Computed values

Calculations on the ligand transfer F* + CH3OH → OCH3* + HF, which hands OCH3 to a top Si atom (originally bonded to 3 O and 1 F) on (101) surface of α-cristobalite SiO2 with 4.9 F/nm² (lateral cell area of 1.63 nm²) with ωB97M-V//r2SCAN+rVV10 with a CCSD(T) cluster correction (remark: r2SCAN+rVV10 missed its lab check on barriers) yield an activation energy from the adsorbed state of 1.35 eV, an energy of the TS referenced to the separated reactants of 0.92 eV, a reverse activation barrier relative to the adsorbed products of 0.97 eV and a max_(i<j) (Ej − Ei) along the reaction path, including desorption of 1.35 eV.
With rev-vdW-DF2//r2SCAN+rVV10, we obtain for the reaction B(C2H5)2* → BH(C2H5)* + C2H4(g) (β-hydride elimination; the group's β H atom goes to the B atom that bore the alkyl) at the two atoms of one dimer (Si-B(C2H5)2 and Si-H) on otherwise H-covered Si(001)-2×1 (2.36 nm² cell) (remark: not checked against measurements; a lower path may exist; no saddle was found) an Ea of 1.59 eV.